{"compound": "Ga vacancy with added 2 H near the interface of pseudomorphic Al0.25Ga0.75N on GaN(0001)", "system": "4.2 Å into the Al0.25Ga0.75N from interface 1, the Ga face, (0001), of GaN against Al0.25Ga0.75N", "method": "r2SCAN", "remark": "one site in one model; this method missed its lab check", "N–H separation at charge state -1 [angstrom]": 1.027, "ωe of the N-H stretch, charge state -1 [1/cm]": 3328, "anharmonic N-H stretch wavenumber, charge state -1 [1/cm]": 3153, "harmonic N-D stretch wavenumber at charge state -1 [1/cm]": 2431, "anharmonic ν(N-D), q = -1 [1/cm]": 2338}